Calculated properties

compound & symmetry & functional & result \\
\hline
CaYCo4P4 & P4/mmm & r²SCAN & average Bader charge of Ca 1.37 e; average Bader charge of Y 1.72 e; average Bader charge of Co 0.02 e; average Bader charge of P -0.79 e \\
Cd$_{3}$NaCsO$_{4}$ & Cm & r2SCAN shifted to the HSE06 gap & calculated absorption onset energy minus bandgap 0.04 eV; direct absorption onset at α = 10 μm⁻¹ 2.76 eV; direct optical absorption coefficient α at λ = 589 nm 2.5 per μm; ideal solar cell efficiency for a 0.5 μm thick absorber with direct absorption only 21.8 % \\
Pt$_{4}$NiCo$_{4}$ & I4/mmm & r²SCAN & elastic stiffness C11 370 GPa; elastic stiffness C12 138 GPa; elastic stiffness C13 200 GPa; elastic stiffness C33 279 GPa; elastic stiffness C44 126 GPa; elastic stiffness C66 55.0 GPa \\
Ga$_{7}$Ba$_{12}$O & R-3 & r²SCAN & D(E$_{F}$) 0.35 per eV per atom \\